Calculated properties

Task: estimate the r²SCAN+rVV10 result for orthorhombic Cr3C (Pnma).
Answer: heat of formation 0.07 eV atom⁻¹

Task: estimate the PBE+U result for tetragonal Gd10CoSnSb4 (I422).
Answer: heat of formation -0.72 eV atom⁻¹

Task: estimate the r²SCAN+D3(BJ) result for ZrSn2Se3S3 (R3).
Answer: heat of formation -0.85 eV atom⁻¹

Q: What does PBEsol give for orthorhombic Nb3Ta2W3 (Immm)?
A: The heat of formation is -0.04 eV atom⁻¹.

Q: What does rev-vdW-DF2 give for VP2S6 (R3)?
A: The heat of formation is -0.48 eV atom⁻¹.

Task: estimate the HSE06 result for tetragonal PbPd6Bi (P4/mmm).
Answer: heat of formation -0.45 eV atom⁻¹

Task: estimate the HSE06 result for hexagonal CaLa2Ag6 (P6/mmm).
Answer: heat of formation -0.26 eV atom⁻¹

Q: What does r2SCAN give for tetragonal TaIr3Al2 (P4/mmm)?
A: The heat of formation is -0.96 eV atom⁻¹.

Task: estimate the revTPSS result for cubic antiperovskite Sr3SiO (Pm-3m).
Answer: heat of formation -1.37 eV atom⁻¹

Q: What does rev-vdW-DF2 give for SnV2Te3Se3 (P3m1)?
A: The heat of formation is -0.34 eV atom⁻¹.

Task: estimate the HSE06 result for BaCa3Pt6Cu2 (R3m).
Answer: heat of formation -0.82 eV atom⁻¹

Q: What does r2SCAN give for tetragonal LiLa2AgO2S2 (P-4m2)?
A: The heat of formation is -2.52 eV atom⁻¹.

Task: estimate the MACE-MPA-0 (machine-learned potential) result for monoclinic Ni3AgSn2Sb (Cm).
Answer: heat of formation -0.11 eV atom⁻¹

Q: What does r2SCAN give for monoclinic ScMnTiSi2 (C2/m)?
A: The heat of formation is -0.57 eV atom⁻¹.

Q: What does RPA@r²SCAN give for TlCrF6 (R-3) (remark: doubtful: it includes the strain energy of another functional's geometry)?
A: The heat of formation is -2.35 eV atom⁻¹.

Task: estimate the HSE06 result for monoclinic TiMo3W2PtIr (Pm).
Answer: heat of formation -0.18 eV atom⁻¹

Task: estimate the BEEF-vdW result for orthorhombic Mg2La3Sn (Cmmm).
Answer: heat of formation -0.35 eV atom⁻¹

Task: estimate the r2SCAN result for Hf8Co4As3P (Cm).
Answer: heat of formation -0.80 eV atom⁻¹

Q: What does LDA give for monoclinic PbTeS4 (P2/m) (remark: doubtful: it includes the strain energy of another functional's geometry)?
A: The heat of formation is -0.08 eV atom⁻¹.

Task: estimate the BEEF-vdW result for tetragonal Sc4FeCo (P4/mmm).
Answer: heat of formation -0.19 eV atom⁻¹

Task: estimate the PET-MAD-S 1.6 (machine-learned potential) result for Ga5P3As2 (C2).
Answer: heat of formation -0.48 eV atom⁻¹

Task: estimate the LDA result for orthorhombic MgPb3Se2Te2 (Cmmm).
Answer: heat of formation -0.54 eV atom⁻¹

Q: What does PBEsol give for orthorhombic ordered Mg1.5Zn0.5Au (Cmmm)?
A: The heat of formation is -0.44 eV atom⁻¹.

Task: estimate the r2SCAN result for In3Al2Ga2N2As5 (Cm).
Answer: heat of formation -0.39 eV atom⁻¹

Q: What does PBEsol give for tetragonal Pb3HgSe4 (P4/mmm)?
A: The heat of formation is -0.40 eV atom⁻¹.

Task: estimate the r2SCAN result for monoclinic CrPd2Zn6 (C2/m) (remark: doubtful: it includes the strain energy of another functional's geometry).
Answer: heat of formation -0.23 eV atom⁻¹

Q: What does MS-B86bl give for tetragonal Mn2HgGa (P4/mmm) (remark: doubtful: it includes the strain energy of another functional's geometry)?
A: The heat of formation is 0.04 eV atom⁻¹.

Task: estimate the r2SCAN result for trigonal TiNbNi2Cd2 (P-3m1).
Answer: heat of formation -0.01 eV atom⁻¹

Q: What does PBEsol give for BaPbAl4Se4Te4 (C222)?
A: The heat of formation is -0.80 eV atom⁻¹.

Task: estimate the MACE-MPA-0 (machine-learned potential) result for Hf5Zn (P4/mmm).
Answer: heat of formation -0.05 eV atom⁻¹

Q: What does PBEsol give for rhombohedral Ag3CuSe2 (R32)?
A: The heat of formation is -0.02 eV atom⁻¹.

Task: estimate the SevenNet-0 (machine-learned potential) result for monoclinic WNb3S7Te (Pm) (remark: doubtful: it includes the strain energy of another functional's geometry).
Answer: heat of formation -0.92 eV atom⁻¹